Random substitution of ruthenium by platinum in cubic RuAl (ruthenium aluminide) (space group Pm-3m) (11.8 per 100 lattice sites, or 24% of the Ru sites) was studied in DFT (PBEsol), where its electronic density of states at the Fermi energy, N(EF) equals 0.53 states/(eV atom). Within r²SCAN on HSE06 geometries, a Fe atom occupying a Ga lattice site in monoclinic gallium(III) oxide (charge -1, spin 2, on the Ga site with 6 O at a mean 2.00 Å, about Cs symmetry, nucleus: O with 2 Ga at 1.81 Å and 1 Fe at 2.01 Å, 2.01 Å from the atom with the most spin) (remark: in a test radical the isotropic part was over 25% off the all-electron value) is found to have an isotropic hyperfine interaction with the oxygen-17 nucleus of -16.7 MHz and an anisotropic ¹⁷O hyperfine coupling constant b (A∥ = a + 2b) of -1.33 MHz. Within PBEsol ΔSCF on r²SCAN+rVV10 geometries, a C atom (in C2H6Al; bonded to 3 H and Al, and to Hf of the surface) of the adsorbed product of the step O-H* + AlMe3 → O-AlMe2* + CH4 on OH-terminated m-HfO2(-111) (terminal OH: 2.3 nm⁻², bridging OH: 2.3 nm⁻²) (coverage 0.76 per nm²) (remark: its lab check passed, but had no case like this; the product may have lower forms) is found to have a C 1s BE (vs. E_vac of the adsorbate-free surface, one-point calibration to experiment) of 288.72 eV. Within LAK ΔSCF on r²SCAN geometries, a Ga atom (with a share of the trapped electrons; neighbours O at 1.89 and 2.03 Å; H at 1.70 Å; nearest metal In at 2.64 Å; 1.53 Å from the defect) at an O vacancy holding one H (charge -1; as H on metal; the missing O was bonded to 3 In and 1 Ga; nearest metals Ga at 1.5 Å, In at 2.4 Å, In at 2.4 Å, In at 2.5 Å and Ga at 3.6 Å) in amorphous In-Ga-O with In:Ga = 1:1 (remark: not checked against measurements; a learned potential made the glass; it may ionize in a larger cell; metals trap two of the electrons, and in HSE06 such forms are almost never as stable as charge +1; without the cell's charged background, about 0.2 eV higher per unit of positive charge) is found to have a ΔEB(Ga 2p) with respect to the pristine-film Ga average of -0.22 eV.